DFT results

At the r2SCAN on r2SCAN+rVV10 geometries level, a C atom (bonded to 3 H and C; one of 8 alike) of gaseous tetraisopropoxozirconium (Zr(OiPr)4) (isolated molecule) shows an initial-state Bader charge of C (no core hole) of 0.03 e, a Bader atomic charge q(C) in the core-hole final state, hole charge counted of -1.07 e and an initial-state C 1s CLS range over like atoms (max − min) of 0.11 eV.
At the B2GP-PLYP-D3(BJ)//ωB97X-D3(BJ) level, the gas-phase dissociative electron attachment e⁻ + Sn(allyl)Cl3 → SnCl3⁻ + allyl (remark: not checked against measurements) shows a minimum energy thermochemically required for the reaction at 0 K of -1.85 eV.
At the B2GP-PLYP-D3(BJ)//ωB97X-D3(BJ) level, the gas-phase ion-pair formation e⁻ + ICN → CN⁻ + I⁺ + e⁻ (parent molecule: cyanogen iodide) (remark: not checked against measurements) shows a minimum energy thermochemically required for the reaction at 0 K of 9.72 eV.
At the ωB97X-D3(BJ) level, gaseous CHBr2⁻ (singlet, anion of: dibromomethyl radical) shows a q_Hirshfeld(C) of -0.35 e, a q_Hirshfeld(H) of -0.01 e and a Hirshfeld atomic charge of each Br of -0.32 e.
According to PBEsol on r2SCAN+rVV10 geometries, gadolinium replacing hafnium paired with a vacancy of oxygen at the 180-degree domain wall on (010) in polar orthorhombic (Pca21) Hf0.5Zr0.5O2 (with the tetragonal pattern reversed and the polar layers in register, which is locally Pbca, cations ordered in planes that alternate along c, charge +1, defect at (0, 0, 0) and (0.25, -0.25, 0.25) of the non-polar parent's cell, 3-fold O site, one defect per 53 Å² of wall, wall moving with oxygen crossing the cation plane) (remark: not checked against measurements; uncorrected for its images' field, which can attract the wall) has a ΔE‡ of the domain-wall step through the defect, easier direction of 0.836 eV, a harder-direction activation barrier for a domain-wall step across the defect of 0.970 eV, a largest overall uphill energy for the domain wall to get past the defect, easier of the two directions of 0.923 eV and an overall energy barrier for the domain wall to pass the defect, harder direction of 0.970 eV.
According to r2SCAN+rVV10, ZrO2 (polar orthorhombic, No. 29) doped with Mg and Ta on 3.12% and 6.25% of the cation sites respectively (stress-free, one quasi-random Zr29Ta2MgO64 cell) has a crystal density of 6.258 g/cc and an effective polar phonon frequency of 305 cm^-1.
According to r2SCAN meta-GGA, Co-doped Σ11 (113)[1-10] symmetric tilt grain boundary in fcc Cu (one solute atom per 0.85 nm²) (remark: this method missed its lab check) has a lowest segregation energy, referenced to a substitutional site in bulk Cu (negative values favour segregation) of 0.00 eV.
At the r2SCAN meta-GGA level, a C atom occupying an O lattice site adjacent to a Ge atom occupying a Si lattice site in alpha-quartz SiO2 in P3221, no. 154 (charge -2) (remark: such values missed their lab check) shows an initial-state shift in O 1s core-electron binding energy (ΔCEBE) from its perfect-crystal value, for a single atom 1.8 Å from the defect center of -2.09 eV, an initial-state shift in O 1s core-electron binding energy (ΔCEBE) from its perfect-crystal value, for a single atom 2.1 Å from the defect center of -1.93 eV, an initial-state shift in O 1s core-electron binding energy (ΔCEBE) from its perfect-crystal value, for a single atom 2.3 Å from the defect center of -2.01 eV, an initial-state shift in O 1s core-electron binding energy (ΔCEBE) from its perfect-crystal value, for a single atom 2.8 Å from the defect center of -1.85 eV, an initial-state shift in O 1s core-electron binding energy (ΔCEBE) from its perfect-crystal value, for a single atom 3.1 Å from the defect center of -1.84 eV and an initial-state shift in O 1s core-electron binding energy (ΔCEBE) from its perfect-crystal value, for a single atom 3.3 Å from the defect center of -1.76 eV.
According to r2SCAN ΔSCF, an O atom (of a hydroxyl; neighbours Zn at 1.92 Å (which has 4 O), Zn at 2.05 Å (3 O); H at 0.982 Å; 0.98 Å from the defect) at interstitial H (charge -1; as a hydroxyl; nearest metals Zn at 2.5 Å, Zn at 2.5 Å, Zn at 2.6 Å, Zn at 2.8 Å and Zn at 3.0 Å) in In-Ga-Zn oxide (amorphous, 1:3:6 metal atomic ratio) (remark: a learned potential made the glass; it may ionize in a larger cell; metals trap two of the electrons, and in HSE06 such forms are almost never as stable as charge +1; without the cell's charged background, about 0.2 eV higher per unit of positive charge) has an O 1s BE shift vs. mean O BE of the defect-free film of -0.05 eV.
According to GGA-PBEsol, tetragonal (P42/nmc) ZrO2 with Ca on 9.38% of the cation sites and compensating vacancies on 4.69% of the O sites (stress-free, one quasi-random Zr29Ca3O61 cell) (remark: not checked against measurements) has a minimum pseudocubic lattice parameter of 5.092 angstrom, a middle pseudocubic lattice parameter of 5.113 angstrom and a longest cell edge in the pseudocubic setting of 5.134 angstrom.
According to scalar-relativistic PBE0, an isolated pair of neutral He and La atoms (lowest electronic state found, relative to the separate atoms) (remark: not checked against measurements) has a pair potential V(r) at r = 0.1 Å of 7564.3 eV, a pair potential V(r) at r = 0.125 Å of 5244.2 eV, a pair potential V(r) at r = 0.15 Å of 3844.3 eV, a pair potential V(r) at r = 0.2 Å of 2280.8 eV, a pair potential V(r) at r = 0.25 Å of 1446.7 eV and a pair potential V(r) at r = 0.3 Å of 962.3 eV.
At the PBEsol (partly with r2SCAN force constants) + T-matrix and Boltzmann transport level, Be on a lattice site in Ge (charge -2, no free-carrier scattering, 1e20 defects/cm³) (remark: the same calculation in r2SCAN missed its lab check on dopants that give free carriers; from a small supercell, whose images affect the defect strongly; the host's gap nearly or wholly closes in this functional) shows an average phonon-defect relaxation rate 1/τ at 0.5 THz, mass mismatch only of 0.010 ns⁻¹, an average phonon-defect relaxation rate 1/τ at 1 THz, mass mismatch only of 0.17 ns⁻¹, an average phonon-defect relaxation rate 1/τ at 1.5 THz, mass mismatch only of 1.1 ns⁻¹, an average phonon-defect relaxation rate 1/τ at 2 THz, mass mismatch only of 6.3 ns⁻¹, an average phonon-defect relaxation rate 1/τ at 3 THz, mass mismatch only of 33 ns⁻¹ and an average phonon-defect relaxation rate 1/τ at 4 THz, mass mismatch only of 9.1 ns⁻¹.
According to r2SCAN meta-GGA, Li on a lattice site in Ru (remark: the same calculation in PBEsol missed its lab check) has a relaxation volume of -1.2 Å^3, a slope of the defect formation energy versus biaxial strain in the (001) plane (tensile positive) of 61 meV/% and a ∂E_form/∂ε for [100] uniaxial loading with free lateral relaxation, tensile strain positive of 22 meV/%.
At the HSE06 ΔSCF on r2SCAN+rVV10 geometries level, a Cl atom (bonded to Si, and to Hf of the surface) of intact adsorbed SiMe3Cl on fluorinated monoclinic HfO2(-111) with a surface F density of 18.3 × 10¹⁴ cm⁻² (coverage 0.76 per nm²) (remark: its lab check passed, but had no case like this; the surface is metastable, as it has a lower form; a bond of the surface opens) shows a Cl 2p3/2 binding energy (referenced to the vacuum level of the adsorbate-free surface, calibrated to one measured line) of 206.86 eV.
At the DD-r2SCAN + one-dimensional multiphonon theory with HSE06 coupling level, an Ag atom occupying a Ti lattice site in rutile TiO2 in P42/mnm, no. 136 (net spin 0 μB at charge +1 and 1 μB at charge 0) (remark: the same atoms are lower as another defect; depends on the cell's size; from an extrapolated curve; other routes probably dominate; such values missed their lab check badly, and real capture can be far faster) shows an electron trapping cross-section at 300 K, direct multiphonon mechanism, trap charge +1 before capture of 5.5e-24 cm².
According to rev-vdW-DF2, CH3CH2CH2CH(ads) → CH3CH2CH2C(ads) + H(ads) on the Ir(111) surface (remark: the saddle is mainly another motion than the bond's breaking) has a length of the breaking C-H bond in the transition state of 1.13 angstrom, a rigid-slab imaginary frequency at the first-order saddle point, given as a positive number of 38 cm^-1, a total net Bader charge of the adsorbed species in the TS geometry of -0.15 e and a zero-point vibrational energy correction to the forward reaction barrier of 0.00 eV.
According to ωB97M-V//ωB97X-D3(BJ), the gas-phase reaction MoO2Br2 + SiH(NH2)3 → MoH(O)(OSi(NH2)3)Br2 (second reactant: a molecular model of a hydride on nitride; surface modeled: silicon nitride) (remark: not checked against measurements; the new group bends back onto the metal, which a surface may not allow) has a ΔrH(298 K) of -118.3 kJ mol⁻¹, a Gibbs free energy of reaction at 100 °C and 1 bar of -48.1 kJ mol⁻¹, a Gibbs free energy of reaction at 200 °C and 1 bar of -28.6 kJ mol⁻¹, a Gibbs free energy of reaction at 300 °C and 1 bar of -9.2 kJ mol⁻¹ and a Gibbs free energy of reaction at 400 °C and 1 bar of 10.1 kJ mol⁻¹.
According to transition-state theory with Eckart tunneling on r2SCAN-D4//ωB97X-D3(BJ), the gas-phase reaction CH3C(O)OH + Si(CH3)(OSiH3)3 → CH4 + Si(OSiH3)3(OC(O)(CH3)) (second reactant: a molecular model of a methyl; surface modeled: a low-k organosilicate) (remark: not checked against measurements) has a base-10 logarithm of the limiting high-pressure rate constant k∞ in cm³ molecule⁻¹ s⁻¹ at 100 °C of -34.1, a base-10 logarithm of the limiting high-pressure rate constant k∞ in cm³ molecule⁻¹ s⁻¹ at 200 °C of -30.4, a base-10 logarithm of the limiting high-pressure rate constant k∞ in cm³ molecule⁻¹ s⁻¹ at 300 °C of -27.9 and a base-10 logarithm of the limiting high-pressure rate constant k∞ in cm³ molecule⁻¹ s⁻¹ at 400 °C of -26.2.
According to r2SCAN meta-GGA, hydrogen interstitial (H_i) in a-In-Ga-Zn-O with In:Ga:Zn = 5:1:3 (charge -1, with H bonded to Zn at 1.70 Å, In at 1.89 Å, and 2.48 Å from the nearest O) (remark: a learned potential made the glass; this method's wavenumbers just missed their lab check) has a highest H vibrational frequency in the harmonic approximation of 1432 cm^-1 and a q_Bader(H) of -0.44 e.
At the binary-encounter-Bethe (BEB) theory on Hartree-Fock orbitals with an ωB97M-V threshold level, gaseous AlMe(OH) (name: hydroxo(methyl)aluminium) (remark: not checked against measurements) shows a σ_ion (total, electron impact, 50 eV) of 7.71 Å², a σ_ion (total, electron impact, 70 eV) of 8.00 Å², a σ_ion (total, electron impact, 100 eV) of 7.67 Å², a σ_ion (total, electron impact, 200 eV) of 5.99 Å², a σ_ion (total, electron impact, 500 eV) of 3.48 Å² and a σ_ion (total, electron impact, 1000 eV) of 2.10 Å².
At the RPBE//rev-vdW-DF2 level, the reaction AlH3(N(CH3)3)* → AlH3* + N(CH3)3* on Al/Ni-terminated NiAl(110) (remark: only an estimate, as no saddle converged) shows a barrier height from the adsorbed reactant to the transition state of 0.64 eV and an apparent activation energy relative to the gas-phase reactant of -0.42 eV.
According to LAK on r2SCAN geometries, an In atom (bonded to 6 O at 2.06 to 2.28 Å) in In-Ga-Zn oxide (amorphous, 5:1:6 metal atomic ratio) (defect-free, quenched sample 1) (remark: such values missed their lab check, which had only other elements; a learned potential made the glass) has an indium-115 quadrupolar coupling C_Q of 176 MHz.
According to r2SCAN meta-GGA, an O atom (bonded to 4 Ga; 3.31 Å from the defect) at an O vacancy (charge 0; the missing O was bonded to 2 Ga and 2 Zn; nearest metals Ga at 1.5 Å, Ga at 1.7 Å, Zn at 2.5 Å, Zn at 2.6 Å and Ga at 3.3 Å) in a-Ga-Zn-O (cation ratio Ga:Zn = 5:1) (remark: not checked against measurements; a learned potential made the glass; with the core hole its sign may differ) has an O 1s binding energy shift in the initial-state approximation, relative to the O mean in the pristine film of 0.23 eV and an initial-state O 1s core-level shift (CLS) from the same atom's binding energy in the pristine structure of -0.08 eV.
According to LAK + defect scattering theory, Au on Al's site in AuAl in P21/m (the 2e Al site whose nearest neighbor is Au at 2.61 Å, cell with β = 92°) (remark: not checked against measurements) has an average residual resistivity per at.% over crystal directions, dilute limit of 9.40 μΩ cm per at.%.